Calculated properties

We ran r2SCAN+rVV10 on HgMg3Mn2Te6 (P3m1) (remark: not the ground state) and found that its hole mass (harmonic mean over directions) is 0.354 m_e and its largest spin moment on one atom is 4.584 μB.

When Cl2F2InNa (P4/mmm) is calculated with DFT (PBEsol), the hole mass (harmonic mean over directions) is 0.798 m_e and the median energy of the optical transitions is 9.092 eV.